Computed values

| Compound | Space group | System | Functional | Remark | Result |
|---|---|---|---|---|---|
| elementary step CH$_2$CHCH(CH$_2$)O* + O* → CH$_2$CCH(CH$_2$)O* + OH* on Rh(100) | - | - | RPBE//rev-vdW-DF2 | - | activation energy relative to the separately adsorbed reactants 1.29 eV |
| bixbyite indium sesquioxide | - | Mo$_\text{In}$–H$_\text{i}$ center, indium site having 6 oxygen neighbours, mean distance 2.19 Å, excess of spin-up over spin-down worth 1 μB at charge +3 and 2 μB at charge +2 | HISS | the pair isn't bound at some charges; the host also self-traps holes; such values missed their lab check | E$_{em}$ for hole capture at q = +2 (vertical, if radiative) 1.09 eV; vertical photoionisation energy for hole release from charge state +3 3.50 eV |
| 2nd TS of Ti-O scission in TiO$_2$ wet etching (etchant HCl, water solvent, cluster model Ti(OH)$_2$F-OTi(OH)$_3$) | - | 3 further explicit waters, etchant at 1 mol/L, its parts already together, a path on which the metal first binds the new group; at this point: Ti-O breaks | ωB97M-V/SMD//B3LYP-D4 | - | IAO partial charge of the central Ti 1.36 e; intrinsic atomic orbital (IAO) charge of the departing oxygen -0.78 e |
| α-Al$_2$O$_3$(0001) (hydroxylated, bridging OH: 15.3 nm⁻²) | - | band of the antisymmetric Si-O stretch of O bonded to C and Si (one mode per cell) at the reacting site after the step O-H* + SiPh(OMe)3 → O-SiPh(OMe)2* + MeOH, A$_{cell}$ = 1.4 nm² | rev-vdW-DF2 | not checked against measurements; the product may have lower forms | per-cell infrared absorption intensity for light polarized normal to the surface 4.1 km/mol |
| amorphous HfO$_2$ with 6.7 OH groups/nm² | - | C atom (in C6H17HfN2O; bonded to 3 H and C; one of 2 alike) of the adsorbed product of the step O-Hf(NEtMe)3* + H2O → O-Hf(NEtMe)2(OH)* + HNEtMe (earlier: Hf(NEtMe)4 binds at O-H and loses NEtMe as HNEtMe), coverage 0.84 × 10¹⁴ cm⁻² | r2SCAN on r2SCAN+rVV10 geometries | one small patch, and a learned potential made the glass; the product may have lower forms | net Bader charge of the carbon atom in the ground state 0.11 e; net Bader charge of the core-ionized carbon atom, core-hole charge included -1.07 e; core-hole-induced increase in the adsorbate's Bader electron count (overestimates CT) 0.10; initial-state ΔBE(C 1s) range across like atoms (max − min) 0.20 eV |
| zincite (zinc(II) oxide) | - | Tc-on-Zn substitution, charge +2, spin 1/2, about Cs symmetry, nucleus: O with 1 Tc at 1.90 Å and 3 Zn at 2.05 to 2.10 Å, 1.9 Å from the atom with the most spin, mean of 2 alike | r2SCAN on HSE06 geometries | the ground state is unsure | ¹⁷O NQCC 4.16 MHz; local spin population from Voronoi analysis 0.013 electrons |
| Ir(111), with a quarter layer of O in fcc hollows (2×2) | - | surface Ir atom (bonded to H and 9 Ir; 1.2 Å below the adsorbate-free surface's top heavy atom) beside reacted SiH3(NEt2) (split into C4H11NSi (on Ir and O), OH (with O from the slab, with no bond to the surface) and H (on Ir)), coverage 0.98 per nm² | RPBE ΔSCF on r2SCAN+rVV10 geometries | its lab check passed, but had no case like this; other products may be lower | Ir 4f7/2 core-level binding energy (CLBE, Fermi-level reference, aligned to one measured peak) 60.46 eV; Ir 4f7/2 CLS relative to the substrate component -0.35 eV |
| porous organosilicate glass (SiCOH) with two methyl groups to three Si (modelled as Si27C18O45H54) | - | reaction Si-O + CH3OH → Si-OCH3 + H-O of one molecule with one Si-O bond, at one 1.61 Å bond picked as typical, with the attacked Si bonded to 4 O, and the leaving O to 2 Si at an angle of 143° to the bond | transition-state theory on r2SCAN+rVV10 | not checked against measurements; the glass is a bond-switching model; may be several orders of magnitude too high; the highest of 2 saddles; rough, as the saddle's unstable mode wasn't resolved; no tunnelling or back reaction | common logarithm of the rate constant in s⁻¹ at T = 25 °C, given a molecule neighboring the bond -18.1; base-10 logarithm of the per-bond reaction rate in s⁻¹ under equilibrium with the gas phase (p = 1 bar, T = 25 °C) -18.2 |
| Ti_W in a-Ni$_{55}$W$_{45}$ | - | mean of the per-site values | PBEsol on r2SCAN geometries | the same calculation in r2SCAN missed its lab check; a learned potential made the glass; only 1 site gave a value; sites were chosen for an easy hop of the host's atom | vacancy-hop activation energy relative to W self-diffusion (migration barrier difference minus binding energy) -0.62 eV |
| 4H-SiC | P63mc | Mg on Si's site next to interstitial O, 4H polytype, charge -1, spin 1/2, on the quasi-cubic site of Si, about Cs symmetry, nucleus: C with 3 Si at 1.82 to 1.84 Å and 1 Mg at 2.07 Å, 3.17 Å from the atom with the most spin | DFT-HSE06 | - | isotropic HFCC for ¹³C 27.0 MHz; ¹³C anisotropic hyperfine parameter b (A∥ = a + 2b) 5.78 MHz; local spin population from Voronoi analysis 0.057 electrons; integrated s spin density inside the atomic PAW sphere 0.005 electrons; net p-electron spin within the atom's projector augmented-wave sphere 0.031 electrons |
| bare (100) surface of MgO | - | ordered monolayer of the thiol C8H18S (R-SH → RS* + H*, R = octyl, H* on a surface anion) | BEEF-vdW on rev-vdW-DF2 geometries | this kind of calculation missed its lab check; at one density or more, protons moved, so the layer isn't quite the equation's product | packing density with the lowest energy per molecule among 3.25, 3.79 and 4.55 3.79 molecules/nm² |
| the second intermediate in the aqueous cleavage of the Si-H bond of SiH2(OH)-H by OH⁻ | - | 3 further explicit waters, etchant at 1 mol/L, associative path; at this point: with the bond broken and a new group on the center | B3LYP-D4/C-PCM | - | r(Si–H_leaving) 3.501 Å |
| breakdown of CHC(C)CC already adsorbed on Al/Ru-terminated RuAl(110) into CCCC* and CH* | - | - | rev-vdW-DF2 | this method missed its lab check | E$_a$ from the adsorbed reactant 0.38 eV |
| *Mo(CH$_2$CHCH$_2$)$_4$ → *Mo(CH$_2$CHCH$_2$)$_3$(CH$_2$CHCH) + *H on CH$_2$CHCH$_2$*-precovered Mo(110), 2.9 CH$_2$CHCH$_2$* nm⁻² | - | lateral cell area: 1.75 nm² | harmonic transition-state theory on rev-vdW-DF2 | this method missed its lab check on clean surfaces' barriers; the layer rearranges into a higher form than its reference, and a lower one may exist; the search may have missed a lower arrangement of the layer; a lower path may have been missed; may be too fast, as any rise to the separated fragments isn't counted | log10 of the rate constant of the forward reaction in s⁻¹ at 200 °C 7.4; log10 of the rate constant of the forward reaction in s⁻¹ at 300 °C 8.4; log10 of the rate constant of the forward reaction in s⁻¹ at 400 °C 9.2 |
| the reaction SiI3OC(CH3)(CHC(CH3)(O))* → SiI2OC(CH3)(CHC(CH3)(O))* + I* on Co/Si-terminated CoSi2(110) | - | - | harmonic transition-state theory on RPBE//rev-vdW-DF2 | a lower, chelated state may have been missed; the saddle has no imaginary mode on a rigid slab; the reactant is unbound in this method, so this means little | log10 of the rate constant of the forward reaction in s⁻¹ at 200 °C 8.2; log10 of the rate constant of the forward reaction in s⁻¹ at 300 °C 9.0; log10 of the rate constant of the forward reaction in s⁻¹ at 400 °C 9.6 |
| ruthenium monosilicide | Pm$\bar{3}$m | vacancy-mediated Be diffusion, substituting for Si, as a complex with a vacant Si site | DFT-r2SCAN | - | QTAIM (Bader) net atomic charge of Be at the saddle point 1.52 e; m_Be at the TS 0 μB; defect relaxation volume in the saddle-point configuration -2.9 Å3; d$_{min}$(Be-Ru) at the TS 2.52 Å; d$_{min}$(Be-Si) at the TS 2.80 Å |
| Zn_6 on NH-terminated TiN(111), NH filling every site of the next N layer | - | lowest-energy geometry found, no chemical reaction with the support | DFT-PBEsol | the same calculation in r2SCAN+rVV10 missed its lab check; includes a change of depth between the clusters; an idealized termination | dissociation energy into adsorbed 4-atom and 2-atom clusters 0.88 eV; dissociation energy into adsorbed 3-atom and 3-atom clusters 1.43 eV |
| Si(100)-(2×1), with one NH2 and one H on each dimer, and every NH2 on the same side of the row | - | C atom (in C5H2F6O2; bonded to 3 F and C; one of 2 alike) of reacted hexafluoroacetylacetone (enol) (inserted into a surface Si-Si bond), coverage 0.85 per nm² | r2SCAN on r2SCAN+rVV10 geometries | other products may be lower; less sure, as electrons probably drifted into a level that the hole pulls down | net Bader charge of the core-ionized carbon atom, core-hole charge included 0.83 e; core-hole-induced increase in the adsorbate's Bader electron count (overestimates CT) 0.16 |
| solution-phase equilibrium [Au(C$_3$H$_4$N$_2$)(H$_2$O)]⁺ ⇄ [Au(C$_3$H$_4$N$_2$)(OH)] + H⁺ (solvent: water) | - | ligand, in any protonation state: imidazole | PBE0-D3(BJ)/SMD//B3LYP-D4 with no outer waters and a literature proton hydration energy | the same calculation in ωB97M-V/SMD missed its lab check; the method's mean absolute error on like measurements is 4.1 log units | acid dissociation exponent at 25 °C 4.4 |
| rutile stannic oxide | - | point defect N$_\text{O}$, M$_{tot}$ = 1 μ_B at q = 0, M$_{tot}$ = 0 μ_B at q = -1 | DD-r2SCAN + one-dimensional multiphonon theory with HSE06 coupling | other routes probably dominate; depends on where the coupling is taken; such values missed their lab check badly, and real capture can be far faster | electron capture cross section by direct multiphonon emission at 300 K for the defect in charge state 0 2.3e-19 cm² |
| gaseous CHI2 | - | name: diiodomethyl radical | G0W0@ωB97X-D3(BJ)//ωB97X-D3(BJ) | not checked against measurements | binding energy of occupied level 13 counted down from the HOMO, degenerate levels counted once 23.8 eV; binding energy of occupied level 14 counted down from the HOMO, degenerate levels counted once 24.4 eV |
| P-doped γ-InSe (space group R3m), 3.12% P on the Se sublattice, 5.3×10²⁰ cm⁻³ | - | no SOC, bulk layered, periodic neutral dopants at the undoped r2SCAN+rVV10 lattice constants, 3m site beside 3 In, lower half of the layer in z | TASK on r2SCAN+rVV10 geometries | not checked against measurements; another form is close in energy, and other methods may prefer it | E$_V$ − E$_F$ 0.283 eV; Fermi level position below the conduction band minimum 1.682 eV |
| Si vacancy with added 2 H near the interface of Si$_2$N$_2$O on Si(001) | - | 3.5 Å on the silicon side of interface no. 1 | DFT-HSE06 | one site in one model; one charge is only metastable; this method missed its lab check | E$_t$ − E$_v$ (-1/-2), Si 1.31 eV |
| Cu(111) (clean surface) | - | C atom (bonded to O and Co, and to Cu of the surface; one of 4 alike) of intact adsorbed dicobalt hexacarbonyl tert-butylacetylene, coverage 0.67 × 10¹⁴ cm⁻² | r2SCAN on r2SCAN+rVV10 geometries | partly dissociated, with a bond stretched by over 18% | net Bader charge of the carbon atom in the ground state 0.84 e; net Bader charge of the core-ionized carbon atom, core-hole charge included 0.18 e; core-hole-induced increase in the adsorbate's Bader electron count (overestimates CT) 0.93; initial-state ΔBE(C 1s) range across like atoms (max − min) 0.17 eV |
| rhombohedral lanthanum aluminum oxide | R$\bar{3}$c | point defect Sb$_\text{Al}$, charge state +2 | DFT-r2SCAN | - | 6-atom average of the O net atomic charge (Bader) at 1.9 Å from the defect center -1.44 e; 8-atom average of the La net atomic charge (Bader) at 3.4 Å from the defect center 2.15 e; 3-atom average of the Al net atomic charge (Bader) at 3.8 Å from the defect center 2.52 e |
| [NbO(H$_2$PO$_4$)$_2$(OH)(H$_2$O)$_2$](aq) | - | distorted octahedral, singlet, ligand bound by 2 phosphoryl O, protonated at phosphoryl O ×4; ligand, in any protonation state: phosphate | B3LYP-D4/C-PCM with no outer waters | - | O–H bond length for the most positively charged H 0.973 Å; vibrational ZPE 377.9 kJ/mol; coordination number of niobium 6 |
| exchange reaction NbI$_5$(g) + SiH$_2$Cl$_2$(g) → NbHI$_4$(g) + SiHCl$_2$I(g) | - | - | transition-state theory with Eckart tunneling on ωB97M-V//ωB97X-D3(BJ) | not checked against measurements | common logarithm of the limiting high-pressure reaction probability per collision at 100 °C -15.1; common logarithm of the limiting high-pressure reaction probability per collision at 200 °C -13.3; common logarithm of the limiting high-pressure reaction probability per collision at 300 °C -12.0; common logarithm of the limiting high-pressure reaction probability per collision at 400 °C -11.2 |
| first transition state in the aqueous cleavage of the W-O bond of WO2(OH)-OWO2OH (a cluster model of WO3) by acetic acid | - | 3 further explicit waters, etchant at 1 mol/L, a path on which the metal first binds the new group; at this point: W-O forms | B3LYP-D4/C-PCM | - | magnitude of the imaginary wavenumber 32 1/cm |
| trimolybdenum silicide | Pm$\bar{3}$n | Cr$_3$Si-type, uniaxial tension along [111], other stress components relaxed | DFT-r2SCAN | - | bond distance r_Mo–Si (bond with the largest elongation, ε$_{tensile}$ = 12.5%) 2.914 Å; bond distance r_Mo–Si (bond with the largest elongation, ε$_{tensile}$ = 15%) 2.953 Å; bond distance r_Mo–Si (bond with the largest elongation, ε$_{tensile}$ = 17.5%) 2.991 Å; bond distance r_Mo–Si (bond with the largest elongation, ε$_{tensile}$ = 20%) 3.028 Å; bond distance r_Mo–Si (bond with the largest elongation, ε$_{tensile}$ = 22.5%) 3.065 Å; bond distance r_Mo–Si (bond with the largest elongation, ε$_{tensile}$ = 25%) 3.100 Å |
| a-In–Ga–Zn–O with cation ratio In:Ga:Zn = 1:3:2 | - | O atom (bonded to 1 In, 2 Ga and 1 Zn at 1.83 to 2.52 Å), quenched sample no. 8, free of defects | LAK on r2SCAN geometries | such values missed their lab check; a learned potential made the glass | electric quadrupole coupling constant C_Q of the O-17 nucleus -2.04 MHz |
| bare rutile TiO$_2$(110) | - | ordered monolayer of the phosphonic acid C2H7O3P (R-PO(OH)2 → RPO3H* + H*, R = ethyl, H* on a surface anion), 3.49 × 10¹⁴ molecules/cm², 2 per cell | r2SCAN+rVV10 on rev-vdW-DF2 geometries | not checked against measurements; sensitive to the slab's thickness; protons moved, so the layer isn't quite the equation's product | average reaction energy per adsorbate (uncoated surface and gas as reference, negative = favourable) -2.71 eV |
| α-quartz germanium oxide | - | Hf$_\text{Ge}$–N$_\text{O}$ center, charge +1, spin 1, about C1 symmetry, nucleus: Ge with 3 O at 1.73 Å and 1 N at 1.90 Å, 1.9 Å from the atom with the most spin | DD-PBE0 on HSE06 geometries | the isotropic part lacks core polarization | isotropic component of the germanium-73 hyperfine tensor 17.0 MHz; anisotropic ⁷³Ge hyperfine coupling constant b (A∥ = a + 2b) 0.63 MHz |